| Crystal | Case | Functional | Remark | Result |
|---|---|---|---|---|
| elementary step HCOOH* → HCOO* + H* on EtCp-covered Ru(10-15) (1.8 EtCp nm⁻²) | cell cross-section 1.69 nm^2 | optB88-vdW//rev-vdW-DF2 | the same calculation in rev-vdW-DF2 missed its lab check on clean surfaces' barriers | reverse activation barrier from the separately adsorbed products 1.79 eV |
| elementary step SiH3Cl* → SiH3* + Cl* on NiSi(111) (Ni/Si termination) precovered with 1.9 ethylcyclopentadienyl (EtCp) per nm² | cell cross-section 1.54 nm^2 | optB88-vdW//rev-vdW-DF2 | the same calculation in rev-vdW-DF2 missed its lab check on clean surfaces' barriers | reverse activation barrier from the separately adsorbed products 1.55 eV; apparent activation energy relative to the gas-phase reactant -0.31 eV |